Simulation summary

Task: estimate the vdW-DF result for monoclinic molybdenum tetrabromide (C2/m, No. 12).
Answer: volume 30.6 A^3/atom

Task: estimate the r2SCAN result for trigonal FrAgSnF6 (P312, No. 149).
Answer: bulk modulus 22 GPa

Task: estimate the r2SCAN+rVV10 result for a sodium substitutional on strontium (Na_Sr) in hexagonal SrHg3 (P63/mmc, No. 194) (1 out of 6) (remark: doubtful: it includes the strain energy of another functional's geometry).
Answer: ΔE_sub 1.03 eV

Q: What does SOGGA give for the (101) facet of tetragonal Nb5Ir4Pd (P4/mmm, No. 123) (5.6-Å-thick slab)?
A: The workfunction is 4.24 eV.

Task: estimate the TM result for a neutral Fe-on-Ir antisite in NbFeIr2 (P4/mmm) (32-atom cell, from the pure elements) (remark: doubtful: it includes the strain energy of another functional's geometry).
Answer: ΔEf 1.10 eV

Task: estimate the SOGGA11 result for Sb substituting for Ta in Ta2Pt3S2Se8 (P-1) (1 in 4).
Answer: electronic DOS in a window of about ±0.4 eV centered on the Fermi energy 0.222 states/eV per atom

Q: What does LDA give for a sheet of 4H-PbI2 (P63mc) (2 layers)?
A: The electron affinity is 4.26 eV.

Q: What does vdW-DF-cx give for tetragonal CsCaHF2 (P4/mmm, No. 123)?
A: The volume is 18.5 A^3/atom.

Task: estimate the PBEsol result for a zinc substitutional on nickel (Zn_Ni) in tetragonal MnFeNi2 (P4/mmm, No. 123) (1 out of 16).
Answer: electronic DOS in a window of about ±0.4 eV centered on the Fermi energy 0.996 states/eV per atom, total spin magnetic moment of the cell 0.000 μB and largest local spin magnetic moment μ_spin 2.807 μB

Q: What does PBEsol give for a zirconium substitutional on iron (Zr_Fe) (site 2 of 2) in orthorhombic iron disilicide (1 out of 16) (remark: doubtful: two programs disagree under PBEsol)?
A: The ΔE_sub is 3.38 eV.

Q: What does PBEsol give for a nickel substitutional on platinum (Ni_Pt) in orthorhombic Mg2PtPd (Cmmm, No. 65) (1 out of 8)?
A: The ΔE_sub is 1.49 eV.

Q: What does HSE12s give for Ta8AgAu3 (P1)?
A: The electronic DOS in a window of about ±0.4 eV centered on the Fermi energy is 0.642 states/eV per atom.

Q: What does PBEsol+SOC give for trigonal Eu2O2S (P-3m1, No. 164)?
A: The calculated band-gap energy is 0.00 eV.

Q: What does vdW-DF-cx give for the (101) facet of tetragonal TaIr2 (I41/amd, No. 141) (7.7-Å-thick slab)?
A: The electronic DOS in a window of about ±0.2 eV centered on the Fermi energy is 0.739 states/eV per atom.

Task: estimate the r2SCAN result for Hg substituting for Cd in CdZn3STe3 (Pm) (1 in 4).
Answer: calculated largest Eg near the Fermi energy 1.123 eV and calculated energy gap between occupied and unoccupied states 1.123 eV

Task: estimate the r2SCAN result for the (100) facet of tetragonal CaNi2SiAs (I4mm, No. 107) (4.0-Å-thick slab).
Answer: nearest-neighbor distance averaged over all atoms 2.346 Å, slab thickness d between the centres of the outermost atoms 2.606 Å and shortest nearest-neighbor distance 2.227 Å